## Y at the coincidence interface of Mo(001) with TiN(001), one solute atom per 0.79 nm², matched at 8:9 surface cells, rotated by 45°, TiN strained by -0.7% and -0.7%
PBEsol results
remark: not checked against measurements; an idealized interface, with no sites tried inside the TiN
energy change on moving the solute from a substitutional site in bulk Mo to the most stable segregation site: -2.47 eV

## surface-hydroxylated m-ZrO2(-111) (4.5 OH_br/nm²), Cl atom (bonded to Si; one of 3 alike) of intact adsorbed Si2Cl6, adsorption density 0.75 nm⁻²
r²SCAN on r²SCAN+rVV10 geometries results
remark: partly dissociated, with a bond stretched by over 18%; a bond of the surface opens
Cl Bader charge (ground state): -0.73 e
Q_Bader of Cl (final state, incl. core-hole charge): 0.02 e
number of electrons gained by the adsorbate on core-hole formation from Bader analysis, which overestimates the charge transfer: 0.14
spread of the Cl 2p3/2 initial-state shifts across like atoms (highest minus lowest): 0.26 eV

## amorphous Ga-Zn-O with Ga:Zn = 2:1, O atom (bonded to 2 Ga and 1 Zn; 3.94 Å from the defect) at interstitial H (charge +1; as a hydroxyl; nearest metals Ga at 2.3 Å, Zn at 2.6 Å, Zn at 2.6 Å, Ga at 3.1 Å and Zn at 3.1 Å)
r2SCAN results
remark: not checked against measurements; a learned potential made the glass; without the cell's charged background, about 0.2 eV higher per unit of positive charge; with the core hole its sign may differ
initial-state O 1s binding energy relative to the average for oxygen in the defect-free film: 0.04 eV
O 1s BE shift (initial state only, same atom, defective minus pristine): 0.01 eV

## cubic ScAl (Pm-3m, No. 221), vacancy-mediated migration of Ca, substitutional on the Sc site, paired with V_Sc
PBEsol on r²SCAN geometries results
remark: not checked against measurements
impurity–vacancy binding energy (positive if attractive): 0.10 eV

## an extra Mn atom in amorphous HfO2, charge +2, Fermi level at mid-gap, mean over cells' lowest sites
r2SCAN results
remark: not checked against measurements; a learned potential made the glass; the glass settled further in some cells
formation energy in the Mn-rich limit (bulk Mn reference): -0.84 eV
formation energy with μ_Mn set to the energy of an isolated Mn atom: -4.06 eV

## bare, unpassivated (001) surface of the C54 polymorph of TiSi2, surface Ti atom (bonded to 8 Si, and to C of the adsorbate; level with the adsorbate-free surface's top heavy atom) beside reacted SiMe3F (split into C3H9Si (on Si and Ti) and F (on Ti)), adsorption density 0.64 nm⁻²
PBEsol ΔSCF on r²SCAN+rVV10 geometries results
remark: its lab check passed, but had no case like this; the thin slab distorts; the surface is metastable, as it has a lower form; its calibration, in a metal, may not carry over; other products may be lower
Ti 2p3/2 binding energy (referenced to the Fermi level, calibrated to one measured line): 453.88 eV

## conversion of Ta(NH)I3* + H* to Ta(NH)I2* + HI* on the N termination of ε-TaN(10-11)
rev-vdW-DF2 results
remark: this method puts whole depositions too far uphill; a pose with a barely broken bond is lower
reaction energy relative to isolated adsorbed species, without coadsorbate interactions: 0.61 eV

## IrH3F3 + AlH3 → IrH4F2 + AlH2F (gas-phase ligand exchange)
transition-state theory with Eckart tunneling on ωB97M-V//ωB97X-D3(BJ) results
remark: not checked against measurements; in ωB97M-V at 300 °C it's limited by collisions, so only an upper bound; a species has a lower, rearranged form; overstated, as the saddle lies below the reactants; the pair may be trapped as a complex; strong spin-orbit coupling is left out; a species is a high-lying quartet, not what would really form
log₁₀ of the rate coefficient in cm³ molecule⁻¹ s⁻¹ at 100 °C in the high-pressure limit: -9.4
log₁₀ of the rate coefficient in cm³ molecule⁻¹ s⁻¹ at 200 °C in the high-pressure limit: -9.3
log₁₀ of the rate coefficient in cm³ molecule⁻¹ s⁻¹ at 300 °C in the high-pressure limit: -9.3
log₁₀ of the rate coefficient in cm³ molecule⁻¹ s⁻¹ at 400 °C in the high-pressure limit: -9.2

## bare W(110), surface W atom (bonded to 10 W, and to Cl and Al of the adsorbate; 0.1 Å above the adsorbate-free surface's top heavy atom; one of 2 alike) beside intact adsorbed AlCl3, coverage 0.88 per nm²
PBEsol ΔSCF on r²SCAN+rVV10 geometries results
remark: its lab check passed, but had no case like this; at best metastable, as a reacted form is lower
W 4f7/2 binding energy (referenced to the Fermi level, calibrated to one measured line): 31.35 eV
W 4f7/2 binding energy shift relative to the substrate peak: -0.04 eV

## amorphous In-Ga-Zn oxide (In:Ga:Zn = 3:1:2), O atom (neighbours Zn at 1.97 Å (which has 4 O), In at 2.10 Å (6 O), In at 2.19 Å (4 O), In at 2.42 Å (7 O); 3.58 Å from the defect) at an O vacancy (charge 0; the missing O was bonded to 3 In and 1 Ga; nearest metals In at 1.9 Å, In at 2.1 Å, In at 2.3 Å, Ga at 2.9 Å and Zn at 3.3 Å)
r²SCAN ΔSCF results
remark: not checked against measurements; a learned potential made the glass
O 1s XPS binding energy shift vs. the mean over O atoms in the defect-free film: -0.51 eV

## InAs (F-43m) with F on 3.12% of the As sites (5.6×10²⁰ cm⁻³), periodic array of neutral dopants, at the undoped r2SCAN+rVV10 lattice, site symmetry mm2, no spin-orbit coupling
r2SCAN results
remark: not checked against measurements
doping-induced valence band edge shift (aligned at the host cores): -0.081 eV
spectral weight PKm(k) of the valence band edge state: 85 %
fluorine character of the valence band edge: 0.3 %
conduction-band shift ΔEc relative to the undoped crystal, aligned at the host cores: 0.326 eV
band-unfolding weight of the CBM state: 68 %
fluorine character of the conduction band edge: 0.4 %

## the gas-phase dissociative ionization e⁻ + GeMe3(NHMe) → GeMe3⁺ + NHMe + 2 e⁻
CCSD(T)//ωB97X-D3(BJ) results
remark: not checked against measurements
thermodynamic threshold (T = 0 K): 9.91 eV

## Si-O hydrolysis step in acidic wet etching of SiO2 (modeled by the Si(OH)F2-OSiH3 cluster) with aqueous H3O⁺, with 2 extra explicit water molecules and 1 M etchant, via an associative route
r²SCAN-D4/SMD//B3LYP-D4 results
remark: this method missed its lab check; probably too high, as the hydronium must stay beside the bond
Gibbs free energy of the reactant complex relative to the separated reactants at 25 °C: 23.7 kJ mol⁻¹
ΔG‡(TS1) vs. separated reactants (Si–O formation, 25 °C): 56.7 kJ mol⁻¹
ΔG for forming the first intermediate, an adduct, from the separate reactants at 25 °C: 49.3 kJ mol⁻¹
G(TS2) − G(separated reactants) for H transfer at 25 °C: 70.1 kJ mol⁻¹
ΔG(separated reactants → adduct Int2) at 25 °C: 66.3 kJ mol⁻¹
ΔG(separated reactants → H-transfer TS3) at 25 °C: 68.4 kJ mol⁻¹

## amorphous Ga-Zn-O with Ga:Zn = 5:1, O atom (neighbours Ga at 1.80 Å (which has 4 O), Ga at 1.86 Å (4 O), Zn at 1.99 Å (4 O)), defect-free quenched configuration #3, spectral broadening 1 eV, measured ZnO peak used as the energy calibration standard
r²SCAN with a full core hole results
remark: not checked against measurements; a learned potential made the glass
absolute height of the 1st of 2 peaks in the oxygen K-edge absorption spectrum: 0.97 Mb
peak absorption cross section at the oxygen K edge (2nd peak out of 2): 0.97 Mb

## monoclinic HfO2, space group P21/c, with Y on 6.25% and Nb on 6.25% of cation sites, lattice-matched to the polar phase's (001) plane under 0% biaxial strain, own minimum-energy orientation, cation disorder from a single Hf28Y2Nb2O64 SQS
LDA results
remark: not checked against measurements
ΔE relative to the polar Pca2_1 film: -37.1 meV per formula unit

## single Mg adatom at a close-packed step of V(110)
r²SCAN+rVV10 results
remark: this method missed its lab check on barriers; the search for paths was incomplete; a saddle lies slightly off the traced path
diffusion barrier for hopping along the lower step edge: 0.172 eV
EES (hopping), descent saddle relative to terrace saddle: 0.910 eV

## bare (-111) surface of monoclinic HfO2, F atom (in F3S; bonded to S, and to Hf of the surface; F-S 1.86 Å, F-surface Hf 2.26 Å) of reacted SF4 (split into F3S (on Hf and O) and F (on Hf)), adsorption density 0.76 nm⁻²
PBEsol ΔSCF on r²SCAN+rVV10 geometries results
remark: not checked against measurements; other products may be lower
F 1s chemical shift referenced to gas-phase SF4, mean of 4 F bonded to S: -3.23 eV

## aqueous-phase Si–N bond breaking by H3PO4 in silicon nitride modeled by the Si(OH)3-NH2 cluster, no added explicit water, 1 mol L⁻¹ etchant, associative reaction path
r²SCAN-D4/SMD//B3LYP-D4 results
remark: this method missed its lab check
Gibbs free energy of the reactant complex relative to the separated reactants at 25 °C: -25.9 kJ mol⁻¹
ΔG‡(TS1) vs. separated reactants (Si–O formation, 25 °C): -16.8 kJ mol⁻¹
Gibbs free energy of the intermediate (adduct) relative to the separated reactants at 25 °C: -46.5 kJ mol⁻¹
ΔG of TS2 vs. separated reactants (Si–N cleavage, 25 °C): -22.9 kJ mol⁻¹
Gibbs energy ΔG of the post-reactive complex relative to the reactants at infinite separation (25 °C): -90.0 kJ mol⁻¹

## amorphous InGaZnO4 surface with 6.9 OH groups per nm², band of the O-H stretch of hydrogen-bonded OH bonded to Ga and In (one mode per cell) at the reacting site after the step O-AlCl2* + H2O → O-AlCl(OH)* + HCl (earlier: AlCl3 monomer binds at O-H and loses Cl as HCl), lateral cell size 1.2 nm²
r²SCAN+rVV10 results
remark: such values missed their lab check in r2SCAN+rVV10; one small patch, and a learned potential made the glass; noisy force constants; the product may have lower forms
harmonic wavenumber: 3247 cm-1
harmonic vibrational frequency upon H-to-D isotopic substitution: 2369 cm-1

## amorphous In-Ga-O with In:Ga = 1:5, O atom (bonded to 1 In and 2 Ga at 1.83 to 2.09 Å), sample 6, generated by quenching, no defect introduced
HSE06 on r²SCAN geometries results
remark: such values missed their lab check; a learned potential made the glass
oxygen-17 quadrupolar coupling C_Q: 5.49 MHz

## A-lanthanum sesquioxide, complex of Si replacing La and interstitial O (Si(La)–O(i)), charge +2, spin 1/2, about Cs symmetry, nucleus: O with 4 La at 2.34 to 2.41 Å and 1 O at 2.58 Å, 2.58 Å from the atom with the most spin
HSE06 results
isotropic ¹⁷O HFCC: -5.96 MHz
¹⁷O anisotropic HFCC A_aniso (A∥ = A_iso + 2A_aniso): -5.66 MHz
¹⁷O nuclear quadrupole coupling e²Qq/h: 0.21 MHz
ηQ: 0.70
atomic spin population (Voronoi partitioning): 0.031 electrons
s-orbital spin population in the atom's PAW sphere: 0.001 electrons

## cubic gallium(III) antimonide, S replacing Sb (S(Sb)), charge +1, atom: Sb with 4 Ga at 2.65 to 2.68 Å, 4.3 Å from the defect
r2SCAN results
net Bader charge on Sb in the ground state: -0.31 e
Bader charge difference Δq of Sb (defective minus pristine crystal): 0.00 e

## WO3 in non-crystalline form, reaction W-O + H2 → W-H + H-O of one molecule with one W-O bond, at one 1.7 Å bond picked for a low product, with the attacked W bonded to 4 O, and the leaving O to 1 W
transition-state theory on r²SCAN+rVV10 results
remark: not checked against measurements; a learned potential made the glass; its cells are open ones, with large voids; the search is unsure in glasses with a metal; reducing the cations instead may be far more favourable; the attacked bond doesn't fully break; no tunnelling or back reaction
log10 of the rate constant in s⁻¹ from the pre-reaction complex at 400 °C: 0.8
log10 per-bond rate (s⁻¹, equilibrated with 1 bar of gas, 400 °C): -3.4
log10 of the rate constant in s⁻¹ from the pre-reaction complex at 900 °C: 5.1
log10 per-bond rate (s⁻¹, equilibrated with 1 bar of gas, 900 °C): 1.0

## reaction Al(CH3)3* → Al(CH3)2* + CH3* on Al/Sc-terminated Al3Sc(111) precovered with 2.5 (MeCp) per nm², simulation cell of 2.03 nm² in the surface plane
optB88-vdW//rev-vdW-DF2 results
remark: this method puts whole depositions too far uphill; the surface itself rearranges; may include a further rebuilding of the surface
reaction energy relative to isolated adsorbed species, without coadsorbate interactions: 0.04 eV

## rutile tin(IV) oxide (P42/mnm, No. 136), Hg replacing Sn (Hg(Sn)), total magnetic moment 2 μB for q = 0 and 1 μB for q = -1
HISS results
remark: such values missed their lab check
lattice relaxation energy in charge state 0, starting from the relaxed structure of charge state -1: 0.84 eV
Huang–Rhys factor in charge state 0, starting from the geometry of charge state -1: 16
ħΩ (charge 0, 0/-1 configuration coordinate): 43 meV
lattice relaxation energy in charge state -1, starting from the relaxed structure of charge state 0: 0.89 eV
Huang–Rhys factor in charge state -1, starting from the geometry of charge state 0: 18
ħΩ (charge -1, 0/-1 configuration coordinate): 43 meV

## reaction Ru(EtCp)(dmpd)* → Ru(dmpd)* + (EtCp)* on Ru(10-15) precovered with 5.9 NH per nm², 1.69 nm² cell, dmpd: 2,4-dimethylpentadienyl
r²SCAN+rVV10//rev-vdW-DF2 results
remark: the same calculation in rev-vdW-DF2 missed its lab check on clean surfaces' barriers; the barrier may be far too high, as the path may not begin at the reactant's lowest pose; the saddle has no imaginary mode on a rigid slab; the layer rearranges into a higher form than its reference, and a lower one may exist; the search may have missed a lower arrangement of the layer
saddle-point energy with respect to the gaseous reactant: -1.97 eV

## interstitial H near the a-La2O3/a-SiO2 interface, z = 3.1 Å into a-La2O3 (z = 0 at interface 1), bonding neighbors: q = +1, 1 La + 1 O, and q = -1, 3 La
HISS results
remark: one site in one model; a metastable level in HSE06; the H stays a proton, with its electrons on the stack's own atoms; the same calculation in HSE06 missed its lab check
trap energy ET − EV for the +1/0 transition, with respect to the a-La2O3 valence band: 4.58 eV
trap energy ET − EV for the 0/-1 transition, with respect to the a-La2O3 valence band: 3.11 eV

## the reaction SiH3Cl* → SiH3* + Cl* on Si-terminated HfSi(210) (axes b < c < a)
RPBE//rev-vdW-DF2 results
remark: it probably has a faster way to split
activation barrier relative to the adsorbed reactant: 0.03 eV
saddle-point energy with respect to the gaseous reactant: -0.65 eV

## clean Rh(111), C atom (bonded to 3 H and N; one of 4 alike) of intact adsorbed SiMe2(NMe2)2, adsorption density 1.01 nm⁻²
r²SCAN ΔSCF on r²SCAN+rVV10 geometries results
remark: not checked against measurements
vacuum-referenced C 1s binding-energy shift (work function of the adsorbate-free surface added) vs. gas-phase SiMe2(NMe2)2 (C bonded to 3 H and N): -0.19 eV

## amorphous In-Ga-O with In:Ga = 1:2, Ga atom (bonded to 4 O; to 5 O without the defect; 2.68 Å from the defect) at an O vacancy holding one H (charge -1; as H on metal; the missing O was bonded to 2 In and 1 Ga; nearest metals In at 1.9 Å, In at 1.9 Å, Ga at 1.9 Å, In at 3.3 Å and Ga at 3.5 Å)
LAK on r²SCAN geometries results
remark: such values missed their lab check; a learned potential made the glass; metals trap two of the electrons, and in HSE06 such forms are almost never as stable as charge +1
⁷¹Ga NMR quadrupolar coupling parameter C_Q: 29.7 MHz

## α-cristobalite SiO2(101) with 4.9 single silanols per nm², reaction Y-O-H* + GaMe3 → Y-O-GaMe2* + CH4 (next cycle's ligand exchange; following O-H* + YCp3 → O-Y(C5H5)2* + CpH and then O-Y(C5H5)2* + H2O → O-Y(C5H5)(OH)* + CpH and then O-Y(C5H5)(OH)* + H2O → O-Y(OH)2* + CpH; the grafted Y is bonded to three O and one OH of the surface), 1.63 nm² cell
r²SCAN+rVV10 results
remark: not checked against measurements; a surface group had already gained or lost an atom, unlike in the equation; the starting fragment isn't quite the equation's
initial-state adsorption energy ΔE_ads (negative if energetically favourable): -1.48 eV
overall reaction energy ΔE (isolated reactants → isolated products): -1.48 eV
reaction energy ΔEr before product desorption, referenced to the separated reactants: -1.58 eV
energy of desorption of the volatile reaction product: 0.09 eV

## F_i defect in amorphous In-Ga-Zn oxide, cation ratio In:Ga:Zn = 4:2:3
DD-PBE0 results
remark: a learned potential made the glass; not checked against measurements; a lower hop is often missed; one hop doesn't show how mobile it is
σ(Ea) over sites, lowest single hop of F, q = -1: 0.59 eV